Computed values

crystal	space group	theory	remark	top zone-centre optical mode [1/cm]
LaAu2CuGa2	P-3m1	PET-OMat-S (machine-learned potential)	without LO-TO splitting	183
MnRhAgSn	No. 216	GGA-PBEsol	without LO-TO splitting	184